crystal & space group & system & method & result \\
\hline
Mn3Ni4Sb3 & I-4m2 & - & r2SCAN & volume per atom 15.8 Å³/atom \\
VRhSb & Pnma & - & r2SCAN & magnetic moment per atom 0.00 Bohr magnetons per atom \\
VW & P4/nmm & (110) surface & PBE & vacuum work function 4.79 eV \\
half-Heusler ScPtSb & - & - & HSE06 & calculated direct band gap 1.31 eV \\
Cd(NH$_3$)$_2$Cl$_2$ & Cmm2 & - & r2SCAN+rVV10 & volume per atom 11.8 Å³/atom \\
CaSnS2 & P21/c & - & r2SCAN+rVV10 & volume per atom 24.1 Å³/atom \\
(100) LaRhSb surface & Pnma & - & r2SCAN+rVV10 & vacuum work function 2.36 eV \\
Pt/Co/Ru(0001) at 150 °C & - & - & RPBE adsorption energies and vibrations in a desorption rate by detailed balance & desorption T 182 K \\
Ti2Ag2O & P-3m1 & - & r2SCAN & ΔE$_f$ -1.01 eV atom⁻¹ \\
Hg in a 1000 nm thick Ga$_{20}$In$_{16}$N$_{36}$ layer doped to 3 × 10¹⁶ cm⁻³ & - & - & drift-diffusion with HSE06 capture coefficients and PBE+U band edges corrected to HSE06 & voltage at open circuit 1.41 V \\
Ta$_4$Ni$_2$C & Fd$\bar{3}$m & - & r2SCAN & calculated density 14.47 g/cm³; signed distance to the hull of all other phases (positive above) -4 meV per atom; atomisation energy per atom 7.43 eV atom⁻¹; Fermi-level density of states 0.88 per eV per atom \\
Al3BO6 & Pmn21 & - & r2SCAN & magnetic moment per atom 0.00 Bohr magnetons per atom \\
Ga2O3, doped with 10^15 cm⁻³ Mg, grown at 1000 °C with anion share 1 & - & - & r2SCAN & Fermi level position at 300 K 0.382 eV; acceptor ionization energy 0.385 eV \\
Ac$_2$Sn$_2$O$_7$ & Cmc2$_1$ & - & r2SCAN & magnetic moment per atom 0.00 Bohr magnetons per atom \\
In2O3: In2O3 with 4 F added and 1 O removed, in charge state −1, structure 29b94b & - & - & PBEsol & energy relative to the starting structure 0.00 eV \\
zb-Al$_3$GaN$_4$ layer (thickness d = 10 µm, doping N = 2 × 10¹⁵ cm⁻³) & - & - & PBEsol & excess energy over the binary phases 19.3 meV per atom \\
surface of H$_3$CO–Si(O)(O)–Si–NH$_2$ dimers at a strain of +0.5% & - & - & r2SCAN ΔSCF with a full core hole & core-level shift (CLS) of O 1s 0.34 eV; ΔBE(Si 2p, left atom) 2.56 eV; 2p core-level shift (CLS) of the right-hand silicon atom 0.81 eV \\
BaPo & Fm$\bar{3}$m & K$_{\mathrm{Ba}}$ & the study of a defect (r2SCAN+rVV10, against HSE06's band edges, with one trapped carrier's self-interaction removed) & defect formation energy for a midgap Fermi level, minimized over the allowed atomic chemical potentials 0.01 eV \\
homoepitaxial Rh(100) film grown at 700 K and 3 ML/s & - & - & PBE barriers and bonds in kinetic Monte Carlo & log10 island density (cm^-2) 12.48; relative exposed seed area (1 ML deposited) 8.55 % \\
Ge: the Ge(001) surface with 1 O, 2 P and 2 H added, structure dd66a4 & - & - & PBEsol & energy relative to the starting structure -2.46 eV \\
Cu2O, doped with 10^18 cm⁻³ N, grown at 700 °C with anion share 1 & - & - & r2SCAN & decimal logarithm of the hole number density per cubic centimetre 19.39; log₁₀ of the charge carried by compensating defects in e per cm³ 14.71; supersaturation of the dopant 0.403 eV \\
(0001) dolomite-type BaTi(BO$_3$)$_2$ surface & - & - & r2SCAN+rVV10 & surface energy 0.84 J m-2 \\
LuOsSi & Pnma & - & r2SCAN & volume per atom 17.1 Å³/atom \\
Na$_2$BaPbS$_4$ & I$\bar{4}$2m & - & r2SCAN+rVV10 & calculated density 4.04 g/cm³; atomisation energy per atom 3.73 eV atom⁻¹ \\